Zr2Ti2BiSb (I4mm) by PET-OMAD-S (machine-learned potential) → formation energy -0.53 eV/atom
CaCdLaAg (P4mm) by WC (remark: doubtful: it includes the strain energy of another functional's geometry) → formation energy -0.30 eV/atom